Q: What does HSE06 give for a (001) film of Ca3InGa (about 8 Å thick ({110} on the underlying tetragonal axes), with Li for the outermost Ca)?
A: The density of states within about 0.2 eV of the Fermi level is 0.340 states/eV per atom.

Q: What does PBEsol give for the (100) face of AgLa₆Mg₅ (Cmmm, No. 65) (t_film = 8.2 Å)?
A: The density of states within about 0.2 eV of the Fermi level is 1.153 states/eV per atom.

Task: estimate the LDA result for the (0001) face of Zn₆Ti (R3̄m, No. 166) (t_film = 6.9 Å).
Answer: density of states within about 0.2 eV of the Fermi level 0.573 states/eV per atom

Q: What does r2SCAN give for Ni₂Co₃Fe₂ (C2/m, No. 12)?
A: The density of states within about 0.2 eV of the Fermi level is 0.755 states/eV per atom, the spin polarisation near the Fermi level is -63.56 % and the largest spin moment on one atom is 3.003 μB.

Task: estimate the PBEsol+SOC result for the (112̄0) face of Np₂NSb (R3̄m, No. 166) (t_film = 6.7 Å).
Answer: density of states within about 0.2 eV of the Fermi level 2.583 states/eV per atom, largest spin moment on one atom 3.408 μB and largest orbital moment on one atom, in size 2.769 μB

Task: estimate the PBEsol result for the (100) face of Pd₂PtHf (I4/mmm, No. 139) (t_film = 4.0 Å).
Answer: density of states within about 0.2 eV of the Fermi level 0.459 states/eV per atom

Task: estimate the SOGGA result for Co₃MoW₂ (Pmm2, No. 25).
Answer: density of states within about 0.2 eV of the Fermi level 1.161 states/eV per atom

Q: What does r2SCAN give for the (101̄0) face of Ga₆ScY₂ (P6/mmm, No. 191) (t_film = 12.7 Å)?
A: The density of states within about 0.2 eV of the Fermi level is 0.473 states/eV per atom.

Task: estimate the LDA result for NaCl-type yttrium monoselenide.
Answer: density of states within about 0.2 eV of the Fermi level 0.500 states/eV per atom and mean Fermi velocity 8.435 10⁵ m/s

Task: estimate the PBEsol+SOC result for the (100) face of NiVSi (Pnma, No. 62) (t_film = 8.9 Å).
Answer: density of states within about 0.2 eV of the Fermi level 0.876 states/eV per atom, largest spin moment on one atom 1.273 μB and largest orbital moment on one atom, in size 0.016 μB

Task: estimate the rMS-RPBEl result for the (112̄0) face of Al₄CuNi₂ (R3̄m, No. 166) (t_film = 10.1 Å).
Answer: density of states within about 0.2 eV of the Fermi level 0.363 states/eV per atom

Task: estimate the HSE06 result for a (110)-oriented film of AuPd₂Ca₃ (ca. 7 Å thick).
Answer: density of states within about 0.2 eV of the Fermi level 0.264 states/eV per atom

Task: estimate the WC result for AlAgLa₄ (P4/mmm, No. 123).
Answer: density of states within about 0.2 eV of the Fermi level 1.212 states/eV per atom

Q: What does AM05 give for the (100) face of InZn₂La₂ (P4/mbm, No. 127) (t_film = 14.4 Å)?
A: The density of states within about 0.2 eV of the Fermi level is 0.860 states/eV per atom.

Q: What does PBEsol give for the (110) surface of V2Pd3 (I4/mmm) (3.8 Å film)?
A: The density of states within about 0.2 eV of the Fermi level is 1.326 states/eV per atom.

Task: estimate the PBEsol result for the (001) face of AlPt₆Mg₅ (Immm, No. 71) (t_film = 18.7 Å).
Answer: density of states within about 0.2 eV of the Fermi level 0.325 states/eV per atom